{"compound": "Si2CGe", "space_group": "P3m1, no. 156", "method": "PBE", "density of states within about 0.2 eV of the Fermi energy [states/eV per atom]": 0.248, "average electron speed at the Fermi level [10⁵ m/s]": 5.326}
{"compound": "Na6ZnSn2", "space_group": "C2/m", "system": "(010) surface, 8.2 Å film", "method": "r2SCAN", "density of states within about 0.2 eV of the Fermi energy [states/eV per atom]": 0.361}
{"compound": "NiCuAl3", "space_group": "P3m1", "method": "PBEsol", "density of states within about 0.2 eV of the Fermi energy [states/eV per atom]": 0.198, "G_VRH [GPa]": 87.40, "Young's modulus E in the Hill approximation [GPa]": 214.0, "elastic tensor component C11 [GPa]": 237.2, "elastic tensor component C12 [GPa]": 81.04, "elastic tensor component C13 [GPa]": 59.01}
{"compound": "PtNiGeSi", "space_group": "Pmn21, no. 31", "method": "LDA", "density of states within about 0.2 eV of the Fermi energy [states/eV per atom]": 0.288}
{"compound": "β-Sn", "system": "(100) slab, thickness t = 14.5 Å", "method": "WC", "density of states within about 0.2 eV of the Fermi energy [states/eV per atom]": 0.532}
{"compound": "TaSi3C4", "space_group": "P3m1, no. 156", "system": "(11-20) slab, thickness t = 4.7 Å", "method": "PBE", "density of states within about 0.2 eV of the Fermi energy [states/eV per atom]": 0.120}
{"compound": "TiSi", "space_group": "Cmmm, no. 65", "method": "LDA", "density of states within about 0.2 eV of the Fermi energy [states/eV per atom]": 0.556, "average electron speed at the Fermi level [10⁵ m/s]": 4.303}
{"compound": "HfWNi4", "space_group": "C2/m, no. 12", "system": "(100) slab, thickness t = 15.6 Å", "method": "PBEsol", "density of states within about 0.2 eV of the Fermi energy [states/eV per atom]": 0.635}
{"compound": "RuNi", "space_group": "R-3m, no. 166", "system": "(11-20) slab, thickness t = 7.9 Å", "method": "PBE", "density of states within about 0.2 eV of the Fermi energy [states/eV per atom]": 1.851}
{"compound": "Nb2C", "space_group": "P-3m1, no. 164", "system": "(11-20) slab, thickness t = 7.8 Å", "method": "PBE", "density of states within about 0.2 eV of the Fermi energy [states/eV per atom]": 0.640}
{"compound": "Ag", "space_group": "R-3m, no. 166", "system": "(0001) slab, thickness t = 21.8 Å", "method": "rev-vdW-DF2", "density of states within about 0.2 eV of the Fermi energy [states/eV per atom]": 0.299}
{"compound": "ZrTaC2", "space_group": "P4/mmm", "system": "(110) surface, 6.9 Å film", "method": "PBE", "density of states within about 0.2 eV of the Fermi energy [states/eV per atom]": 0.288}